Simulation summary

bismuth chromite in R32 by MACE-MPA-0 (machine-learned potential) => arithmetic mean of the Voigt and Reuss shear moduli 40.45 GPa, Hill Young's modulus E_H 111.0 GPa, stiffness matrix element C11 230.9 GPa, stiffness matrix element C12 142.9 GPa, stiffness matrix element C13 113.7 GPa, stiffness matrix element C33 154.8 GPa
Zr2IrAuSn2 in R3m by DFT (PBE) => theoretical band gap E_g 1.17 eV